Calculated properties

Compound, Symmetry, Theory, Bulk elastic modulus [GPa], experiment
Li2Tc4O9, C2/c, r²SCAN, 142, -
Ge₃PbSe₄, Pm3̄m, r²SCAN+rVV10, 61, -
GeMnNi₆, Fm3̄m, r²SCAN, 195, -
LiMo₄N₈V₂, Cmcm, GGA-PBEsol, 270, -
Cs₆STe₂, I4/mmm, r²SCAN+rVV10, 13, -
Fe₃GeNbSc, P6₃mc, r²SCAN, 142, -
B₁₀Ba₅GeO₃₀Ti₄, R3̄c, r²SCAN+rVV10, 111, -
Sr3NiPd8, R3m, GGA-PBEsol, 109, -
Cl₂GdLi, P6₃/mmc, r²SCAN, 43, -
Al₂FHMg₂MnO₁₉P₄V₃, P1, r²SCAN+U, 60, -
Ni₂O₄Zn, I4₁/amd, r²SCAN+U, 182, -
Nb4Mn6ZnAl, P-3m1, r²SCAN, 113, -
Al₉Fe₆Ge, P4mm, r²SCAN, 122, -
CsFeO2, Pbca, r²SCAN+U, 60, -
B₂O₅V₂, P2₁/c, r²SCAN+U, 127, -
SiP2O7, R-3, r²SCAN, 94, -
AlMgMn₂, Fm3̄m, r²SCAN, 68, -
IrV2O6, C2/m, r²SCAN, 230, -
TbMoFe11, Imm2, r²SCAN, 145, -
MnN₄YZr₂, R3m, r²SCAN, 191, -
MnFe2P3, Pnma, r²SCAN, 153, -
CrNb₁₁O₁₂, I4/mmm, r²SCAN, 252, -
Fe₂O₃, Imma, r²SCAN+U, 160, "Fe2O3 (corundum type, R-3c): bulk modulus 225 GPa (Birch-Murnaghan fit, K' fixed at 4)"
Bi₆Po₂Se₃Te₄, P3̄m1, r²SCAN+D4, 29, -